Simulation summary

Q: What does r²SCAN give for hexagonal MgIrB (P6_222)?
A: The interband ε2 (3 eV) is 16 and the interband ε2 (5 eV) is 11.